DFT results

Calculations on Ta4Mo3Pt (Pmmm) with r²SCAN yield a calculated bandgap energy of 0.00 eV.
Calculations on Sb<sub>4</sub>AlP<sub>4</sub>As (I-4m2) (constrained to the In<sub>4</sub>AlP<sub>4</sub>As lattice) with GGA-PBEsol yield a calculated bandgap energy of 0.00 eV.
With HSE, we obtain for GaAlNP (P3m1) (-2.25% uniaxial strain along [11-20]) a calculated bandgap energy of 0.00 eV.
With HSE, we obtain for SnAu (P-6m2) a calculated bandgap energy of 0.00 eV. In experiments on SnAu (B8_1, P63/mmc), the band gap is 0 eV (a metal, no gap).
With M06-HF, we obtain for BiP<sub>3</sub>S<sub>6</sub> (P2<sub>1</sub>/m) a calculated bandgap energy of 4.92 eV.
With r²SCAN+D3(BJ), we obtain for RbAu3S2 (P-3m1) a calculated bandgap energy of 2.37 eV.
With HISS, we obtain for Zn<sub>3</sub>TeS<sub>2</sub> (I2<sub>1</sub>2<sub>1</sub>2<sub>1</sub>) (+3% equibiaxial strain in (001), other strain components zero) a calculated bandgap energy of 2.15 eV.
Calculations on LaNiGe2 (R-3m) with HSE yield a calculated bandgap energy of 0.00 eV.